DFT results

PBE gives Mg2Zn2TeSe3 in Fmm2 an effective mass of electrons of 0.14 m_0.
PBEsol predicts that hexagonal Co₆MgGe₃Si₃ in P6̄m2 has a density of states within about 0.4 eV of the Fermi energy of 0.538 states/eV per atom.
PBEsol predicts that monoclinic ordered LiCl₀.₇₅Br₀.₂₅ in C2/m ((010)-plane biaxial strain: +2.4%, cell clamped out of plane) has a mean nearest-neighbour (NN) spacing of 2.563 angstrom, a minimum first-shell distance around Li of 2.534 angstrom and a maximum distance from Li to its first-shell neighbors of 2.712 angstrom.
WC gives Ta2WMo2 in I4mm (-0.75% biaxial strain in the (001) plane) a density of states within about 0.2 eV of the Fermi energy of 0.494 states/eV per atom.